Calculated properties

When the 10 non-hydroxyl O atoms (those within 4 Å of the defect) at interstitial H (charge +1; as a hydroxyl; nearest metals Ga at 2.4 Å, Zn at 2.7 Å, Zn at 2.9 Å, Zn at 2.9 Å and Ga at 3.1 Å) in amorphous InGaZnO4 with a low mass density of 5.24 g cm⁻³ is calculated with r²SCAN (remark: not checked against measurements; a learned potential made the glass; without the cell's charged background, about 0.2 eV higher per unit of positive charge), the mean initial-state chemical shift in O 1s binding energy with respect to the same sites in the defect-free host is 0.10 eV.
We ran r²SCAN on the 11 non-hydroxyl O atoms (those within 4 Å of the defect) at interstitial H (charge -1; as a hydroxyl; nearest metals Zn at 2.2 Å, Zn at 2.3 Å, Zn at 2.4 Å, Zn at 2.6 Å and In at 2.8 Å) in amorphous ternary oxide containing indium and zinc in a mole ratio of 1 to 3 (remark: not checked against measurements; a learned potential made the glass; it may ionize in a larger cell; metals trap two of the electrons, and in HSE06 such forms are almost never as stable as charge +1; without the cell's charged background, about 0.2 eV higher per unit of positive charge) and found that its mean initial-state chemical shift in O 1s binding energy with respect to the same sites in the defect-free host is -0.10 eV.
When the 12 non-hydroxyl O atoms (those within 4 Å of the defect) at interstitial H (charge -1; as a hydroxyl; nearest metals In at 2.6 Å, Ga at 2.7 Å, In at 2.7 Å, In at 3.1 Å and Zn at 3.2 Å) in amorphous 10:1:1 indium-gallium-zinc oxide is calculated with r²SCAN (remark: not checked against measurements; a learned potential made the glass; metals trap two of the electrons, and in HSE06 such forms are almost never as stable as charge +1; includes a lasting rearrangement of the glass; without the cell's charged background, about 0.2 eV higher per unit of positive charge), the mean initial-state chemical shift in O 1s binding energy with respect to the same sites in the defect-free host is -0.02 eV.
We ran r²SCAN on the 13 non-hydroxyl O atoms (those within 4 Å of the defect) at interstitial H (charge +1; as a hydroxyl; nearest metals Zn at 2.6 Å, In at 2.6 Å, In at 2.6 Å, Zn at 3.0 Å and Ga at 3.0 Å) in amorphous 2:1:1 indium-gallium-zinc oxide (remark: not checked against measurements; a learned potential made the glass; without the cell's charged background, about 0.2 eV higher per unit of positive charge) and found that its mean initial-state chemical shift in O 1s binding energy with respect to the same sites in the defect-free host is 0.14 eV.